Calculated properties

PW91 predicts that Cs$_2$TeSe$_2$ in No. 36 (under uniaxial strain of +1.6% in the [010] direction, other dimensions fixed) has a harmonic average of the effective mass of holes over crystal directions of 1.606 mₑ.

DFT-LDA gives Au$_3$TaS$_2$Te$_2$ in No. 35 a harmonic average of the effective mass of holes over crystal directions of 0.291 mₑ, a Voigt–Reuss–Hill shear modulus of 21.00 GPa, a Young's modulus E in the Hill approximation of 54.00 GPa, a Poisson's ratio (Hill) of 0.285 and an aggregate compressional wave velocity V$_P$ of 2.856 km s⁻¹.